Simulation summary

Formula & Symmetry & Case & Theory & Formation energy per atom [eV/atom] \\
\hline
Nb6TeS & Pm-3 & 1 + 1 superlattice & r2SCAN+SOC & -0.19 \\
GaInAu$_{2}$Hf$_{2}$ & R3m & 1/1 superlattice & r2SCAN meta-GGA & -0.54 \\